Calculated properties

According to DFT (r2SCAN), monoclinic Ca6STeSe4 [C2/m] has an atomic volume of 26.6 Å³/atom.
According to DFT (r2SCAN), tetragonal YScIn2N4 (yttrium scandium indium nitride) [I-4m2] (under biaxial strain of +3% in the (001) plane) has an atomic volume of 13.4 Å³/atom.
According to DFT (PBEsol), cubic Zr-Pd-Ni-Ga compound ZrPdNiGa [F-43m] has an atomic volume of 15.0 Å³/atom.
At the DFT-LDA level, Ag2GaSn [P4/mmm] shows an atomic volume of 18.2 Å³/atom.
According to r2SCAN+SOC, tetragonal Ba3PtO4 (barium platinum oxide) [I4/mmm] (under biaxial strain of -0.5% in the (001) plane) has an atomic volume of 18.1 Å³/atom.
At the hybrid DFT (HSE06) level, tetragonal ErGeS [P4/nmm] shows an atomic volume of 20.4 Å³/atom.
According to SCAN, rhombohedral Mo-Cr-Fe compound Mo2Cr3Fe [R-3m] (P = 12 GPa) has an atomic volume of 12.0 Å³/atom.
According to hybrid DFT (HSE06), orthorhombic LaSnSiSb [Pmmm] has an atomic volume of 25.2 Å³/atom.